Simulation summary

HISS predicts that a vanadium substitutional in cubic diamond (carbon) (net magnetization 0 μB (q = +1), 1 μB (q = 0)) (remark: such values missed their lab check) has a PL FWHM (0 K, electron capture, initial charge +1) of 0.20 eV.
HSE06 predicts that Sr substituting for Al in 2H-aluminum nitride (net magnetization 2 μB (q = +1), 1 μB (q = 0)) (remark: such values missed their lab check) has a PL FWHM (0 K, electron capture, initial charge +1) of 0.39 eV.
DD-r²SCAN gives C on O's site in bixbyite In2O3 [Ia-3] (net spin 1 μB at charge +5 and 0 μB at charge +4, in a metastable form at charge +4) (remark: it has rearranged away from the named sites; one charge is never the lowest (negative U); the same atoms are lower as another defect; an unsure charge correction; the host also self-traps holes; such values missed their lab check) a FWHM at 0 K of the luminescence from hole capture by a centre of charge +4 of 0.41 eV.
HISS gives Cu substituting for Si in 3C-silicon carbide [F-43m] (net magnetization 2 μB (q = -1), 1 μB (q = -2)) (remark: the spin is unsure; such values missed their lab check) a FWHM at 0 K of the luminescence from hole capture by a centre of charge -2 of 0.35 eV.